{"formula": "PdAg2F4", "case": "(010)-oriented film, thickness: approx. 9 Å, indexing: ordered cell, substitution: Cl for outermost F", "xc": "HSEsol", "valence band maximum below the vacuum level [eV]": 7.03}
{"formula": "SnVHfS6", "sg": "Cm, No. 8", "case": "ultrathin sheet, 1-layer", "xc": "HSE06+D3(BJ)", "valence band maximum below the vacuum level [eV]": 6.92}
{"formula": "InBiS", "sg": "C2/m", "case": "sheet, 1 layer", "xc": "optB88-vdW", "valence band maximum below the vacuum level [eV]": 5.03}
{"formula": "lead hexafluorozirconate", "case": "(110)-oriented film, around 9 angstroms thick, outermost fluorine swapped out for bromine", "xc": "MGGAC", "valence band maximum below the vacuum level [eV]": 7.80}
{"formula": "Bi3AgO4Br2 (1 1 0) surface", "sg": "Amm2, No. 38", "case": "slab thickness = 3.9 Å", "xc": "DFT-PBEsol", "valence band maximum below the vacuum level [eV]": 6.12}
{"formula": "ThOHCl", "sg": "R-3m, No. 166", "case": "ultrathin sheet, 3 ML", "xc": "TM", "valence band maximum below the vacuum level [eV]": 7.71}
{"formula": "InCa3N3 (0001) surface", "sg": "P63/m, No. 176", "case": "slab thickness = 12.5 Å", "xc": "DFT-PBEsol", "valence band maximum below the vacuum level [eV]": 4.01}
{"formula": "laurite (ruthenium disulfide)", "case": "(1 1 0) facet, slab thickness = 3.9 Å", "xc": "DFT-PBEsol", "valence band maximum below the vacuum level [eV]": 4.85}